Simulation summary

Hf substituting for Sc (site 1 of 3) in Sc3ZrGe2C2 (P3m1) (1 in 12) was studied in optB88-vdW (remark: doubtful: it includes the strain energy of another functional's geometry), where its substitution energy equals -0.3 eV.

Zirconium incorporated on the yttrium sublattice ($\mathrm{Zr_{Y}}$) in La2 Mg5 Y1 (C2/m) (1 out of 4) was studied in HSE, where its density of states N(E) averaged over approximately E$_{F}$ ± 0.4 eV equals 0.642 states/eV per atom.

Within HSE, lead incorporated on the indium sublattice ($\mathrm{Pb_{In}}$) (site 1 of 3) in In8 La2 Rh1 (Cmmm) (1 out of 24) is found to have a density of states N(E) averaged over approximately E$_{F}$ ± 0.4 eV of 0.325 states/eV per atom.

A neutral scandium-on-gallium antisite defect ($\mathrm{Sc_{Ga}}$) in Ga2 O1 Sc6 (Fm$\bar{3}$m) (36-atom simulation cell, with respect to the elemental phases) was studied in r²SCAN, where its formation energy E$_{f}$ equals 2.2 eV.

Within r²SCAN, S substituting for C in Hf3AlC (Cmcm) (1 in 6) is found to have a unit-cell parameter a of 3.379 Å, a lattice parameter b of 11.47 Å, a length of lattice vector c of 9.052 Å, an average distance from the dopant site to its 6 nearest neighbors of 2.438 Å and a per-atom volume change ΔV/V$_{0}$ of 1.869 %.

Within GGA-PBEsol, Al4 As1 P1 Sb2 (Amm2) is found to have a calculated band-gap energy of 0.6 eV.

Mg6S5Se (C2/m) was studied in HSE, where its unit-cell parameter a equals 6.419 Å, its lattice parameter b equals 11.12 Å and its length of lattice vector c equals 6.417 Å.

A neutral missing gallium atom ($\mathrm{V_{Ga}}$) (site 2 of 6) in As1 Ga6 N5 (Cm) (24-atom simulation cell, with respect to the elemental phases) was studied in GGA-PBEsol (remark: doubtful: a label or description may not fit the structure that was computed), where its formation energy E$_{f}$ equals 1.8 eV.